First-principles data

an O vacancy near the interface of the (001) face of monoclinic HfO2 on amorphous SiO2 (3.5 Å from interface 2 on the m-HfO2 side, 3-fold Hf-coordinated site) was studied in HISS (remark: one site in one model; a nearby site is lower; a lower state of another sort isn't counted; the same calculation in HSE06 missed its lab check), where its defect level (+1/0) measured from the valence band edge of monoclinic HfO2 equals 4.71 eV.